Simulation summary

Calculations on Al4Se3SCl4 in No. 156 with rVV10 yield a cell volume per atom of 25.6 Å3/atom.